DFT results

According to SevenNet-0 (machine-learned potential), rhombohedral scandium orthoaluminate (ScAlO3) (R3c) has an elastic constant C44 of 95.66 GPa, a Poisson's ratio (Hill average) of 0.281, a longitudinal speed of sound in a polycrystal of 8.850 km/s, a transverse speed of sound in a polycrystal of 4.886 km/s and an elastic Debye temperature of 750.8 K. In the lab, ScAlO3 (Pnma) shows a longitudinal speed of sound of 9.25 km/s (polycrystal, bulk density 4.15 g/cm3). In the lab, ScAlO3 (perovskite, Pnma) shows a transverse speed of sound of 5.72 km/s (isotropic aggregate).
According to LDA, the (001) surface of rock-salt ZrC (Fm-3m) (14.0 Å film) has a density of states within about 0.2 eV of the Fermi level of 0.165 states/eV per atom.
According to LDA, the monoclinic CsSbO2(001) surface (C2/c) (4.7 Å thick) has an electron affinity of 2.23 eV.
According to PET-OMat-S (machine-learned potential), rhombohedral RuCoNi2Si8 (R-3m) has an elastic constant C44 of 42.31 GPa.
At the r2SCAN+rVV10 level, a sheet of I-Cu2WS4 (I-42m) (4 layers) shows an ionization potential of 5.89 eV.
According to PBEsol, the trigonal InGaPAs(11-20) surface (P3m1) (4.1 Å thick) has an electron affinity of 3.73 eV.
At the MACE-MPA-0 (machine-learned potential) level, cubic ZnCd3O4 (Pm-3m) (remark: doubtful: the cell and its end members may not have kept one structure) shows an energy of mixing from CdO and ZnO in the Fm-3m structure of 66.47 meV/atom.
At the LDA level, the monoclinic Nb2AsP(010) surface (Cm) (5.1 Å thick) (remark: doubtful: it includes the strain energy of another functional's geometry) shows a surface energy of 2.86 J/m2.
According to PBE, the (010) surface of CoWP (Pnma) (7.5 Å film) has a work function of 4.81 eV.
At the PBEsol level, the rhombohedral TlNaF2(11-20) surface (R-3m) (3.5 Å thick) shows a calculated smallest direct gap of 4.159 eV.
At the PBE level, a neutral missing In atom in tetragonal In2PAs (P-4m2) (32-atom host supercell, chemical potentials taken from the elemental phases) shows a formation energy of 3.73 eV.
At the PBEsol level, Sn5Si3 (P-43m) shows a highest zone-centre vibration of the computed cell of 319.1 cm⁻¹ and an energy of mixing from Si and Sn in the Fd-3m structure of 162.6 meV/atom.
According to PBEsol, RhCu5Al6 (Pmmm) has a density of states within about 0.4 eV of the Fermi level of 0.231 states/eV per atom.
According to HSE06@PBE, the (110) surface of ZnO (P42/mnm) (13.7 Å film) has a calculated band gap of 2.71 eV. As measured, bulk ZnO (wurtzite, P63mc) has a band gap of 3.2 eV.
At the PBE+D3(BJ) level, In2AlP3 (Imm2) (remark: doubtful: it includes the strain energy of another functional's geometry) shows a formation energy of -0.31 eV/atom.
At the PBEsol level, LaYTa2O8 (P1) (remark: doubtful: it includes the strain energy of another functional's geometry) shows a formation energy of -3.21 eV/atom.